Simulation summary

bare cubic TaN(100), distorted, reaction MoO2Cl2 → MoO2Cl* + Cl* (dissociative adsorption), surface cell area 1.54 nm² by r²SCAN+rVV10 (remark: its electronic state is in doubt; other bonds change too; the ideal slab's distortion is peculiar to this cell; the saddle may be that of another motion) -> TS bond length of the Mo–Cl bond that is cleaved 3.82 Å, lower bound on ν_imag at the transition state 70 1/cm